DFT results

harmonic transition-state theory on rev-vdW-DF2 predicts that the surface step MoO2F2* + B* → MoO2F* + BF* on an Mo(110) slab carrying 23.2 preadsorbed B atoms per nm² (1.12 nm² of surface per periodic cell) (remark: this method missed its lab check on clean surfaces' barriers; may be too fast, as any rise to the separated fragments isn't counted) has a common logarithm of the rate constant of the forward reaction in s⁻¹ per site, at 200 °C and unit coverages of 0.5, a common logarithm of the rate constant of the forward reaction in s⁻¹ per site, at 300 °C and unit coverages of 2.6 and a common logarithm of the rate constant of the forward reaction in s⁻¹ per site, at 400 °C and unit coverages of 4.1.
harmonic transition-state theory on optB88-vdW//rev-vdW-DF2 predicts that Cu–CH3CH(CH2)CH3 bond scission in Cu(CH3CH(CH2)CH3)* on the Al/Cu-terminated (101) surface of θ-CuAl2, giving Cu* + CH3CH(CH2)CH3* (remark: the same calculation in rev-vdW-DF2 missed its lab check on barriers; a bond is so stretched that an adsorbate may be little more than its pieces; the surface itself rearranges; only an estimate, as no saddle converged) has a base-10 logarithm of the forward reaction rate constant in s⁻¹ at 200 °C of 13.0, a base-10 logarithm of the forward reaction rate constant in s⁻¹ at 300 °C of 12.9 and a base-10 logarithm of the forward reaction rate constant in s⁻¹ at 400 °C of 12.8.